La4IrPt2 (C2/m)
functional: DFT (r2SCAN)
bulk modulus K: 41 GPa

Ti5P2Te4 (R-3m)
functional: r2SCAN+rVV10
bulk modulus K: 62 GPa

CaMg₄Si₂ (#136)
functional: DFT (r2SCAN)
bulk modulus K: 53 GPa

AgBi₄F₁₃ (#82)
functional: DFT (r2SCAN)
bulk modulus K: 53 GPa

Sr₂Co₂Ge₂C (#12)
functional: DFT (r2SCAN)
bulk modulus K: 62 GPa

KRuTeO₆ (#149)
functional: DFT (r2SCAN)
bulk modulus K: 59 GPa

HfNiRhAl (F-43m)
functional: DFT (r2SCAN)
bulk modulus K: 186 GPa

tantalum diphosphide (#12)
functional: DFT (r2SCAN)
bulk modulus K: 172 GPa

BaCuAl₂ (#160)
functional: DFT (r2SCAN)
bulk modulus K: 49 GPa

CaRhPdSn₂ (#129)
functional: DFT (r2SCAN)
bulk modulus K: 94 GPa

CaPtAs (#109)
functional: DFT (r2SCAN)
bulk modulus K: 95 GPa

La₂MgPd₂ (#127)
functional: DFT (r2SCAN)
bulk modulus K: 66 GPa

Nb₆Ni₁₆Si₇ G phase
functional: DFT (r2SCAN)
bulk modulus K: 237 GPa

Ni₁₂ZnSb₃ (#123)
functional: DFT (r2SCAN)
bulk modulus K: 188 GPa

MgInGaS₄ (#82)
functional: DFT (r2SCAN)
bulk modulus K: 39 GPa

NaCaLuH₆ (#174)
functional: DFT (r2SCAN)
bulk modulus K: 52 GPa

Ta₂FeCoIr₂Zn₂ (#115)
functional: DFT (r2SCAN)
bulk modulus K: 207 GPa

Ti₂RhAuAl₂ (#187)
functional: DFT (r2SCAN)
bulk modulus K: 150 GPa

Zr₃C₂N (#164)
functional: DFT (r2SCAN)
bulk modulus K: 240 GPa

SrCo₄O₈ (#12)
functional: r2SCAN+U
bulk modulus K: 102 GPa

HoCo₃B₂ (#191)
functional: DFT (r2SCAN)
bulk modulus K: 212 GPa

IrZnIn (#47)
functional: DFT (r2SCAN)
bulk modulus K: 134 GPa

ordered Sc₇Zr₀.₅Ti₀.₅ (#38)
functional: DFT (r2SCAN)
bulk modulus K: 60 GPa

BaAlSiF (#129)
functional: DFT (r2SCAN)
bulk modulus K: 55 GPa